Simulation summary

With r2SCAN, we obtain for ScNbSb (space group Pnma) a per-atom electron population of the occupied Sb(5p) states of 3.7 and an antimony 5p band centre (filled states only, Fermi level at zero) of -3.62 eV.
With r2SCAN+rVV10, we obtain for K3CeU2S6 (potassium cerium uranium sulfide) (space group C2/m) a per-atom electron population of the occupied U(5f) states of 3.1, a band center ε_5f − E_VBM of occupied U states of -0.48 eV, a per-atom electron population of the occupied S(3p) states of 4.8 and a band center ε_3p − E_VBM of occupied S states of -3.69 eV.
With r2SCAN+rVV10, we obtain for CsCeCoSe3 (cesium cerium cobalt selenide) (space group Cmcm) a per-atom electron population of the occupied Cs(5p) states of 6.0, a cesium 5p band centre (filled states only, Fermi level at zero) of -8.82 eV, a per-atom electron population of the occupied Ce(5d) states of 2.0, a per-atom electron population of the occupied Ce(4f) states of 1.2, a cerium 4f band centre (filled states only, Fermi level at zero) of -0.55 eV and a per-atom electron population of the occupied Co(3d) states of 7.5.
With r2SCAN, we obtain for InGaSn4 (space group Immm) a per-atom electron population of the occupied Ga(4p) states of 1.5, a gallium 4p band centre (filled states only, Fermi level at zero) of -3.84 eV, a per-atom electron population of the occupied Sn(5s) states of 1.5, a tin 5s band centre (filled states only, Fermi level at zero) of -6.70 eV, a per-atom electron population of the occupied Sn(5p) states of 2.4 and a tin 5p band centre (filled states only, Fermi level at zero) of -3.19 eV.
With r2SCAN+rVV10, we obtain for Rb2PbTh2Te6 (rubidium lead thorium telluride) (space group C2/m) a per-atom electron population of the occupied Th(5f) states of 0.6, a band center ε_5f − E_VBM of occupied Th states of -0.69 eV, a per-atom electron population of the occupied Te(5s) states of 1.7, a band center ε_5s − E_VBM of occupied Te states of -9.74 eV, a per-atom electron population of the occupied Te(5p) states of 4.6 and a band center ε_5p − E_VBM of occupied Te states of -1.28 eV.
With r2SCAN, we obtain for Ba2Ag3In5 (space group P-4m2) a per-atom electron population of the occupied In(5p) states of 2.4 and an indium 5p band centre (filled states only, Fermi level at zero) of -2.47 eV.
Calculations on Gd3Mg3HgGa2 (space group P-62m) with r2SCAN yield a per-atom electron population of the occupied Gd(5d) states of 2.3, a gadolinium 5d band centre (filled states only, Fermi level at zero) of -1.57 eV, a per-atom electron population of the occupied Gd(4f) states of 7.0, a gadolinium 4f band centre (filled states only, Fermi level at zero) of -5.41 eV, a per-atom electron population of the occupied Hg(5d) states of 9.9 and a mercury 5d band centre (filled states only, Fermi level at zero) of -7.83 eV.
With r2SCAN, we obtain for ZrTaOs (space group Imma) a per-atom electron population of the occupied Zr(4d) states of 3.0, a zirconium 4d band centre (filled states only, Fermi level at zero) of -2.06 eV, a per-atom electron population of the occupied Ta(5d) states of 4.0, a tantalum 5d band centre (filled states only, Fermi level at zero) of -2.51 eV, a per-atom electron population of the occupied Os(5d) states of 6.9 and an osmium 5d band centre (filled states only, Fermi level at zero) of -3.03 eV.
With r2SCAN, we obtain for Ni3Pt2Ga2 intermetallic (space group C2/m) a per-atom electron population of the occupied Ni(3d) states of 8.8, a nickel 3d band centre (filled states only, Fermi level at zero) of -1.71 eV, a per-atom electron population of the occupied Pt(5d) states of 9.0, a platinum 5d band centre (filled states only, Fermi level at zero) of -3.85 eV, a per-atom electron population of the occupied Ga(4s) states of 1.1 and a gallium 4s band centre (filled states only, Fermi level at zero) of -7.57 eV.
With r2SCAN, we obtain for Sc2MgGaN (scandium magnesium gallium nitride) (space group P4/mmm) a per-atom electron population of the occupied N(2p) states of 4.5 and a nitrogen 2p band centre (filled states only, Fermi level at zero) of -4.34 eV.
With r2SCAN, we obtain for Sr2NiZn4Ga3 intermetallic (space group P-4m2) a per-atom electron population of the occupied Ga(4p) states of 3.3 and a gallium 4p band centre (filled states only, Fermi level at zero) of -2.30 eV.
Calculations on Rb2B4O5(OH)4·H2O (space group P-1) with r2SCAN yield a per-atom electron population of the occupied O(2p) states of 5.0 and a band center ε_2p − E_VBM of occupied O states of -2.87 eV.